crystal & case & method & remark & work function with the adsorbate present [eV] \\
\hline
bare Cu(111) & intact adsorbed WCl5, coverage 1.14 per nm² & r²SCAN on r²SCAN+rVV10 geometries & may be in another magnetic state & 5.41 \\